Formula & Case & Functional & Remark & Result \\
\hline
Cu_4 on clean distorted-cubic TaN(100) & most stable flat-lying geometry & DFT-PBEsol & a soft, vacancy-free slab, unlike the real crystal & shortest Cu-Cu distance within the cluster 2.33 Å; shortest distance to a surface N atom 2.09 Å; net Bader charge on the cluster -0.35 e; net Hirshfeld spin moment on the cluster 0.0 μB; adhesion energy against the free cluster frozen in this shape (positive if bound) 5.58 eV \\
pristine (100) surface of TiN & reaction [C5H7O2]* + Hf(NMe2)4 → NMe2* + [C5H7O2]Hf(NMe2)3* (Hf(NMe2)4 = tetrakis(dimethylamido)hafnium) at a full inhibitor layer of acetylacetone (enol) (bound by Hacac → C5H7O2* + ½ H2; 3.4 per nm²), 1.78 nm² supercell & rev-vdW-DF2//r²SCAN+rVV10 & not checked against measurements; from a constrained structure, not a true saddle; its electronic state is in doubt & activation barrier (from the adsorbed state) 3.87 eV \\